Simulation summary

- La2AcPo3 (P-3m1): r2SCAN, for the best-conducting or the mean polarisation (remark: above a zero of ε1 at 1.99 eV that is too damped to count) E_pl of the lowest plasmon mode (best-conducting or average polarization) 10.17 eV